When S_Sn^{×} in a sheet of tin disulfide (Sn-rich limit, 36-atom supercell) is calculated with PBE+D3 (remark: doubtful: it includes the strain energy of another functional's geometry), the E_form is 2.82 eV.